Calculated properties

formula; symmetry; system; theory; remark; result
amorphous SiO2 with 4.1 OH/nm²; -; band of the Si-H stretch of SiH2 bonded to I and O (2 modes per cell) at the reacting site after the step O-H* + SiH2I2 → O-SiH2I* + HI, 1.5 nm² supercell; PBEsol; "one small patch, and a learned potential made the glass; the product may have lower forms"; mean length of the bonds involved in the stretch 1.489 angstrom
As1 Ge1 Se1; No. 52; interstitial hydrogen; r2SCAN+rVV10; -; "shortest H–As bond length, q = +1 1.50 angstrom; shortest H–As bond length, q = -1 1.57 angstrom"
La_Zr + V_O complex at the (100)-plane 180° domain wall in Pca2₁ orthorhombic ZrO2; -; for a complex in the +1 charge state at (0, 0, 0) and (0.25, -0.25, 0.25) of the nonpolar parent cell, one per 51 Å² of wall, 3-fold oxygen site, tetragonal distortion unreversed, polar layers in registry; LDA on r2SCAN+rVV10 geometries; "not checked against measurements; the defect changes its form as the wall passes; the defect's form is only metastable; uncorrected for its images' field, which can attract the wall"; magnitude of the energy change of the defect from one domain to the other 0.483 eV
solid Zr(C5H4SiMe3)(C7H7) (C5H4SiMe3 has SMILES C[Si](C)(C)c1cc[cH-]c1, C7H7 has SMILES C1=CC=C[CH-]C=C1); -; 4 formula units per primitive cell of the P21/c molecular crystal; rev-vdW-DF2; -; "density 1.505 g/cm^3; unique-axis lattice constant 11.008 angstrom; lowest optic mode frequency at the Brillouin-zone centre 22 cm⁻¹"